Computed values

[rSCAN] V2NbN3 in P-6, +1.5% biaxial strain in the (0001) plane: density of states within about 0.2 eV of the Fermi energy = 0.257 states/eV per atom, strain energy per atom = 9.023 meV/atom, average in-plane normal stress (+ tensile, − compressive) = 9.935 GPa